trigonal Ca2SrSb2 [P-3m1, no. 164]; DFT-PBEsol; n_avg (long-wavelength limit, mean over directions) 2.878
hexagonal Pd3Zn2Sr [P6/mmm, no. 191]; AM05; E_f -0.6 eV atom⁻¹
B2 ruthenium monoaluminide, under +3% shear between [001] and [110]; HSEsol (remark: without LO-TO splitting); maximum zone-center phonon frequency (no LO-TO splitting) 348 cm-1
cubic Ti4O [Pm-3m, no. 221]; hybrid DFT (HSE06); calculated Eg 0.0 eV
CaYIr4 [F-43m], +2% biaxial strain in the (001) plane; PET-OMat-S (machine-learned potential); strain energy 10.48 meV per atom; average of the two in-plane principal stresses (tension taken as positive) 4.476 GPa
tetragonal AgCuScY [P4mm, no. 99]; DFT (LDA); density of states within about 0.2 eV of the Fermi energy 0.737 states/eV per atom; mean Fermi speed 3.864 10⁵ m/s
Cu2ZnGeTe4 [I-4], +1% biaxial strain in the (110) plane; DFT (r2SCAN); strain energy 1.780 meV per atom; average of the two in-plane principal stresses (tension taken as positive) 1.039 GPa
tetragonal Co2LuGe2 [I4/mmm, no. 139], -1.5% strain applied along the [001] axis; DFT (LDA); calculated Eg 0.0 eV
trigonal SrPb2S3 [P-3m1, no. 164], at the lattice parameters of Ba2SrS3; hybrid DFT (HSE06); calculated Eg 2.0 eV
tetragonal Mo3Nb2Ta [P4/mmm, no. 123]; MS-B86bl; E_f -0.2 eV atom⁻¹
monoclinic Au2Pt [C2/m, no. 12]; DFT-PBEsol; lowest zone-centre optic mode frequency (negative when imaginary) 79.05 cm-1
monoclinic Bi3AuNi [P2_1/m, no. 11], under +2.25% shear between [010] and [001]; DFT (r2SCAN); lowest zone-centre optic mode frequency (negative when imaginary) 25.74 cm-1
tetragonal ZnLiRbO2 [I-4m2, no. 119]; DFT-PBEsol; mean clamped-ion dielectric constant 3.596; n_avg (long-wavelength limit, mean over directions) 1.896; birefringence (ne − no) -0.098
monoclinic ZrRb2F4Cl2 [C2/m, no. 12], at the lattice parameters of Rb2TiF4Cl2; hybrid DFT (HSE06); calculated Eg 6.8 eV
rhombohedral YNaSeTe [R3m, no. 160]; DFT (LDA) (remark: without LO-TO splitting); maximum zone-center phonon frequency (no LO-TO splitting) 209 cm-1
orthorhombic TiSc2Te4 [Cmmm, no. 65], at the lattice parameters of Sc2HfTe4; HSE12; calculated Eg 0.0 eV